Q: What does HSE06 give for a defect pair of a Ti substitutional on Hf and a F substitutional on O (TiHf–FO) in monoclinic HfO₂ (P2₁/c, No. 14) (charge -1, spin 1, on the O site with 3 Hf at a mean 2.08 Å, about C1 symmetry, nucleus: O with 3 Hf at 2.09 to 2.21 Å and 1 Ti at 2.24 Å, 2.24 Å from the atom with the most spin)?
A: The principal ¹⁷O hyperfine value (smallest in size) is -1.34 MHz, the principal ¹⁷O hyperfine value (middle in size) is 1.71 MHz, the principal ¹⁷O hyperfine value (largest in size) is 3.17 MHz and the core-polarization part of the isotropic ¹⁷O hyperfine coupling is 0.53 MHz.

Task: estimate the r2SCAN result for CdTe (F-43m) (in uniaxial strain normal to (110), lateral lattice held) (remark: past the first instability in r2SCAN).
Answer: in-plane normal stress (along [001], at the highest stress, positive in tension) 3.52 GPa, in-plane normal stress (perpendicular to [001] in the plane, at the highest stress, positive in tension) 1.97 GPa, shortest Cd-Te distance (among the unstrained crystal's neighbours, at the highest stress) 2.87 Å and longest Cd-Te distance (among the unstrained crystal's neighbours, at the highest stress) 3.22 Å